Within transition-state theory on HSE06-D3(BJ)//r²SCAN+rVV10, the reaction O-[C3H9Si]* + Ru(acac)2(CO)2 → O-Ru(acac)(CO)2* + [C3H9Si]acac (Ru(acac)2(CO)2 = bis(acetylacetonato)dicarbonylruthenium) at a full inhibitor layer of (dimethylamino)trimethylsilane (bound by SiMe3(NMe2) + H* → SiC3H9* + C2H7N; 2.8 per nm²) on amorphous SiO2 with 4.1 OH per nm² (1.45 nm² cell, gas at 10 Pa) (remark: not checked against measurements; from a constrained structure, not a true saddle; one patch of a glass that a learned potential made; the final products' energy is unknown; the slab has a lower form; with estimated vibrations) is found to have a log10 of the net rate per site in s⁻¹ at 150 °C, ignoring competing reactions of -42.9, a log10 of the net rate per site in s⁻¹ at 250 °C, ignoring competing reactions of -35.5 and a log10 of the net rate per site in s⁻¹ at 350 °C, ignoring competing reactions of -30.4.
The reaction N-H* + MoOF4 → N-MoOF3* + HF on β-Si₃N₄(0001) slab carrying 6.0 OH and 6.0 NH surface groups per nm² (surface cell area 1.50 nm², p = 10 Pa) was studied in transition-state theory on HSE06-D3(BJ)//r²SCAN+rVV10 (remark: r2SCAN+rVV10 missed its lab check on sticking probabilities; a lower path may exist; includes a surface proton's move; other bonds change too; the slab has a lower form; with estimated vibrations), where its log10 of the net rate per site in s⁻¹ at 150 °C, ignoring competing reactions equals -16.4, its log10 of the net rate per site in s⁻¹ at 250 °C, ignoring competing reactions equals -13.2, its log10 of the net rate per site in s⁻¹ at 350 °C, ignoring competing reactions equals -11.0 and its log10 of the net rate per site in s⁻¹ at 450 °C, ignoring competing reactions equals -9.5.